{"formula": "ZnMnFeF6", "sg": "P42nm", "xc": "r2SCAN+U", "maximum on-site magnetic moment [Bohr magnetons]": 4.23, "magnetisation μ0M [T]": 0.00, "ferromagnetic stabilization energy relative to the lowest competing magnetic order [meV per magnetic atom]": -9}
{"formula": "TiTc2", "sg": "I4/mmm, #139", "xc": "the RPA on formation and cohesion (on PBEsol's orbitals)", "remark": "from hcp Ti", "RPA-calculated E_form [eV atom⁻¹]": -0.33}
{"formula": "KCuFe2O4", "sg": "C2", "xc": "r²SCAN", "formation energy [eV atom⁻¹]": -1.49}
{"formula": "CeNi5SnSi2", "sg": "Cmcm, #63", "xc": "r²SCAN", "formation energy [eV atom⁻¹]": -0.56}
{"formula": "Na2Al2Sb2O7", "sg": "P-3, #147", "xc": "r²SCAN", "net spin moment [μB/atom]": 0.00}
{"formula": "Cs2K3Zn5As5", "sg": "Amm2", "xc": "r2SCAN+rVV10", "volume [A^3/atom]": 27.8}
{"formula": "CsLi5S3", "sg": "P4/mmm, #123", "xc": "r²SCAN", "volume [A^3/atom]": 19.3}
{"formula": "LuOCl", "sg": "P4/nmm, #129", "xc": "r2SCAN+rVV10", "formation energy [eV atom⁻¹]": -3.41, "observed": "LuOCl (phase not stated): formation enthalpy = -227 kcal/mol (298 K)"}